DFT results

We ran PET-OMat-S (machine-learned potential) on tetragonal AuAg8 (space group I4/mmm) and found that its cell volume per atom is 17.9 A^3/atom. We ran EAM (force field) on monoclinic Pt6Ni2Al (space group C2/m) and found that its cell volume per atom is 14.0 A^3/atom. When monoclinic Sc4AlSeS2 (space group P2/m) is calculated with DFT (r2SCAN), the cell volume per atom is 19.5 A^3/atom. We ran PET-OMat-S (machine-learned potential) on BaAgInP2 (space group C2/m) and found that its cell volume per atom is 27.1 A^3/atom. When monoclinic LaSc3I4Br4 (space group Cm) is calculated with rVV10, the cell volume per atom is 32.3 A^3/atom. We ran DFT-PBEsol on Hf2TlC (space group P63/mmc) and found that its cell volume per atom is 17.4 A^3/atom. We ran r²SCAN-L on HfGe (space group Fm-3m) and found that its cell volume per atom is 19.9 A^3/atom. When cubic CmO (space group Fm-3m) is calculated with DFT (r2SCAN) (remark: not the ground state), the cell volume per atom is 15.2 A^3/atom. When hexagonal Hf2Mn3Fe (space group P63/mmc) is calculated with PET-OMat-S (machine-learned potential), the cell volume per atom is 13.8 A^3/atom. When orthorhombic Cu2SnSSe2 (space group Cmc21) is calculated with PET-OMat-S (machine-learned potential), the cell volume per atom is 22.8 A^3/atom. We ran DFT-PBEsol on In4Bi2SeS7 (space group Cm) and found that its cell volume per atom is 26.0 A^3/atom. When rhombohedral YBr3 (yttrium bromide) (space group R-3) is calculated with r²SCAN+D3(BJ)-ATM, the cell volume per atom is 35.0 A^3/atom. We ran PET-OMat-S (machine-learned potential) on tetragonal Hf2MnIr (space group P4/mmm) and found that its cell volume per atom is 16.6 A^3/atom. When GdPdSb2 (space group P4/nmm) is calculated with PET-OMat-S (machine-learned potential), the cell volume per atom is 24.0 A^3/atom. When tetragonal VWO5 (space group P4/n) is calculated with DFT-PBEsol, the cell volume per atom is 13.7 A^3/atom. When AlGa5Te6 (space group Cm) is calculated with HSE06+D3(BJ), the cell volume per atom is 28.9 A^3/atom.